First-principles data

1. N_O defect in a-In-Zn-O (In/Zn = 1/3), at an O site originally bonded to Zn at 1.97 Å, Zn at 1.99 Å, Zn at 2.06 Å, In at 2.22 Å, Fermi level at the conduction band minimum, against ½N2 and ½O2: hybrid DFT (HSE06) (remark: a learned potential made the glass; not checked against measurements, and a related check on crystals missed; a single hole may be bound too weakly; one site in one model) formation energy in charge state 0 4.75 eV